DFT results

crystal  space group  functional  result
ZrTiN2  R-3m  r²SCAN  mean on-site interatomic force constant (IFC) for Zr 253 N/m; mean on-site interatomic force constant (IFC) for Ti 149 N/m; mean on-site interatomic force constant (IFC) for N 207 N/m
Na2CrCl4 (sodium chromium chloride)  P21/c  r2SCAN+U  mean on-site interatomic force constant (IFC) for Na 29 N/m; mean on-site interatomic force constant (IFC) for Cr 127 N/m; mean on-site interatomic force constant (IFC) for Cl 62 N/m